1. low-density amorphous InGaZnO4 (5.24 g/cm³), Zn atom (neighbours O at 1.95, 1.96, 1.99 and 2.01 Å; nearest metal In at 2.89 Å; 2.93 Å from the defect) at interstitial H (charge +1; as a hydroxyl; nearest metals Ga at 2.4 Å, Zn at 2.5 Å, In at 2.9 Å, Zn at 2.9 Å and Zn at 3.0 Å): LAK on r²SCAN geometries (remark: such values missed their lab check; a learned potential made the glass; includes a lasting rearrangement of the glass) QCC C_Q for Zn-67 28.5 MHz, η (EFG) 0.07
2. amorphous In-Zn oxide (In:Zn = 1:3), Zn atom (bonded to 4 O; 3.64 Å from the defect) at an O vacancy holding two H (charge 0; as two H on metals; the missing O was bonded to 1 In and 3 Zn; nearest metals Zn at 1.9 Å, Zn at 2.1 Å, Zn at 2.2 Å, In at 2.3 Å and Zn at 3.0 Å): HSE06 on r²SCAN geometries (remark: such values missed their lab check; a learned potential made the glass; the sign means little, as η is near 1) QCC C_Q for Zn-67 -18.1 MHz
3. a-InGaZnO (In:Ga:Zn = 1:3:6), Zn atom (bonded to 4 O; 2.86 Å from the defect) at an O vacancy holding one H (charge -1; as H on metal; the missing O was bonded to 2 Ga and 1 Zn; nearest metals Ga at 1.8 Å, Zn at 2.0 Å, Ga at 2.4 Å, Zn at 2.5 Å and Zn at 3.1 Å): r2SCAN (remark: such values missed their lab check; a learned potential made the glass; it may ionize in a larger cell; metals trap two of the electrons, and in HSE06 such forms are almost never as stable as charge +1) QCC C_Q for Zn-67 -19.6 MHz, η (EFG) 0.47